Computed values

Crystal & Symmetry & Functional & Result \\
\hline
La6Sn2NF & Fm-3m & r²SCAN+rVV10 & interband ε2 (3 eV) 12; interband ε2 (5 eV) 6.4 \\
Y6MnBi2 & P-62m & r²SCAN+rVV10 & net magnetic moment 0.15 μB per atom \\
Y6Mg5Bi & Immm & DFT-r2SCAN & volume 27.5 Å³ per atom \\
Cr3TeI6Br & P3m1 & r²SCAN+U+rVV10 & volume 31.6 Å³ per atom \\